Q: What does r2SCAN give for Cu substituting for Co at the coincidence interface of Si-terminated CoSi2(111) with bcc Ta(110) (on the Co site 1.6 Å from the interface, 1 solute atom per 1.22 nm², 5:8 surface cell match, 24.7° rotation, Ta strained by 0.5% and -1.5%) (remark: not checked against measurements; an idealized interface, with no sites tried inside the Ta)?
A: The impurity segregation energy with respect to a substitutional lattice site in bulk CoSi2 (negative if bound) is 0.27 eV.